Calculated properties

PET-OMAD-S+D3(BJ) (machine-learned potential) run on KBeSb (P63/mmc) (remark: without LO-TO splitting) finished: highest zone-center phonon frequency = 525 cm-1
DFT (LDA) run on KIrS2 (R3m), +1.5% uniaxial strain along [0001] (remark: without LO-TO splitting) finished: highest zone-center phonon frequency = 361 cm-1
PET-MAD-S 1.6 (machine-learned potential) run on WO2 (Fm-3m) (remark: without LO-TO splitting) finished: highest zone-center phonon frequency = 520 cm-1
DFT-PBEsol run on CsBaBr3 (Pnma) (remark: without LO-TO splitting) finished: highest zone-center phonon frequency = 147 cm-1